Calculated properties

We ran HSE06 hybrid DFT on NbKrF7 [P21/c] and found that its calculated energy gap is 5.49 eV.
When ScPaHf23Si7O64 [P-42m] is calculated with HSE06 hybrid DFT, the calculated energy gap is 5.47 eV.
When monoclinic Ba₂(SO₄)₂·H₂O [No. 11] is calculated with HSE06 hybrid DFT, the calculated energy gap is 7.42 eV.
We ran r2SCAN meta-GGA on trigonal Be₂MgO₈P₂ [No. 147] and found that its calculated energy gap is 7.01 eV.